DFT results

formula & symmetry & system & theory & remark & γ$_{surf}$ [J/m2] & experiment \\
\hline
Mo & Im-3m & (111) surface, 4.5 Å film & GGA-PBEsol & - & 3.3 & Mo (Im-3m): mean surface energy 1.96 J/m² (solid-vapor, at the melting point) \\
Ni$_{4}$W (110) surface & I4/m & 8.0 Å thick & MEAM (force field) & - & 1.9 & - \\
CNi$_{3}$ (10-10) surface & R-3c & 5.2 Å thick & PET-OMat-S (machine-learned potential) & - & 2.2 & - \\
Cu$_{3}$Ni$_{2}$ (001) surface & Immm & 19.0 Å thick & GGA-PBE & - & 2.3 & - \\
Cu (110) surface & - & 6.3 Å thick & GGA-PBE & doubtful: it includes the strain energy of another functional's geometry & 1.5 & Cu (Fm-3m): mean surface energy 1.65 J/m² \\
Ge3C & P63mc & (11-20) surface, 7.3 Å film & PET-OMAD-S (machine-learned potential) & - & 0.7 & - \\
Ga (001) surface & Cmce & 4.6 Å thick & GGA-PBE & - & 0.6 & Ga (Cmce): mean surface energy 0.767 J/m² (283 to 293 K) \\
cubic SrF2 & Fm-3m & (111) surface, 9.9 Å film & GGA-PBEsol & - & 0.4 & surface energy 0.42 J/m² (single crystal, (111) face, cleavage) \\
4H-Ag & P63/mmc & (0001) surface, 4.7 Å film & r²SCAN & - & 0.9 & Ag (Fm-3m): mean surface energy 1.13 J/m² (solid-vapor) \\
MgO$_{2}$Zn (010) surface & C2/m & 6.0 Å thick & r²SCAN & - & 2.0 & - \\
beta-NaFeO2-type MgN$_{2}$Si (100) surface & - & 7.9 Å thick & GGA-PBEsol & - & 2.0 & - \\
TiNiGe2 & Pmn21 & (100) surface, 7.7 Å film & GGA-PBEsol & - & 1.3 & - \\